Computed values

We ran DFT-r2SCAN on the orthorhombic nickel germanide (001) surface (Pnma) (nonmagnetic calculation) and found that its work function is 4.55 eV. We ran DFT-r2SCAN on the Ti₄SiN₃ (10-12) surface (P6₃/mmc) and found that its work function is 3.37 eV. When the (221) surface of MnCo3Ga8 (P4/mmm) is calculated with DFT-r2SCAN, the work function is 4.49 eV. When the Cu₃CdAs₄ (301) surface (I-42m) is calculated with r2SCAN+rVV10, the work function is 4.57 eV. When the HfZn₃ (101) surface (I4/mmm) is calculated with DFT-r2SCAN, the work function is 4.00 eV. We ran r2SCAN+rVV10 on the manganese disulfide (100) surface (I-42d) and found that its work function is 5.92 eV. When the U₂Ir₃Zn (11-20) surface (P6₃/mmc) is calculated with DFT-r2SCAN, the work function is 4.07 eV. We ran DFT-r2SCAN on the (100) surface of Pt2MnAl (I4/mmm) and found that its work function is 4.77 eV. We ran DFT-r2SCAN on the (312) surface of tetragonal Fe2B (I4/mcm) and found that its work function is 4.44 eV. When Fe2B (I4/mcm) is measured, the work function is 3.3 eV. We ran r2SCAN+rVV10 on the Heusler Co₂FeSi (211) surface and found that its work function is 4.38 eV. When the A15 triniobium aluminide (210) surface (Pm-3n) is calculated with DFT-PBEsol, the work function is 4.18 eV. We ran DFT-r2SCAN on the Mn₂NiCu (213) surface (I4/mmm) and found that its work function is 4.20 eV. We ran DFT-r2SCAN on the (11-20) surface of Co2TiIn (P63/mmc) and found that its work function is 4.64 eV. When the (112) surface of Ni5AlP (P4/mmm) (no spin) is calculated with DFT-r2SCAN, the work function is 4.92 eV. When the Ti₂NiB₃ (010) surface (Cmcm) (nonmagnetic calculation) is calculated with DFT-r2SCAN, the work function is 4.81 eV. We ran DFT-r2SCAN on the HfTi₂C₂ (01-18) surface (R-3m) and found that its work function is 3.51 eV.